First-principles data

When the (001) surface of BaHfN₂ [P4/nmm] (against: water) is calculated with DFT-r2SCAN, the semilocal ionisation energy is 2.03 eV and the semilocal electron affinity is 0.33 eV. We ran DFT-r2SCAN on the (11-20) surface of As₂CaCd₂ [P-3m1] and found that its semilocal ionisation energy is 4.26 eV and its semilocal electron affinity is 3.39 eV.